Simulation summary

Within G₀W₀@r2SCAN, CsRbHgGe in Ama2, #40 is found to have a G₀W₀ onset energy for fast impact ionization by hot electrons of 2.5 eV, an onset of fast hole impact ionization (II) in one-shot GW of 1.4 eV, a G0W0 electron lifetime at 15 eV above the CBM of 0.46 fs and a calculated E_g (G0W0, as used in the ionization rates) of 0.94 eV.
TlTa₃O₈F₂ in Cmmm, #65 was studied in G₀W₀@r2SCAN, where its G₀W₀ onset energy for fast impact ionization by hot electrons equals 10.6 eV, its calculated E_g (G0W0, as used in the ionization rates) equals 1.88 eV and its G0W0 electron lifetime at 15 eV above the CBM equals 1.82 fs.
KNbTe₂ in R3m, #160 was studied in G₀W₀@r2SCAN, where its G₀W₀ onset energy for fast impact ionization by hot electrons equals 2.2 eV, its calculated E_g (G0W0, as used in the ionization rates) equals 0.87 eV, its onset of fast hole impact ionization (II) in one-shot GW equals 3.2 eV and its G0W0 electron lifetime at 15 eV above the CBM equals 0.42 fs.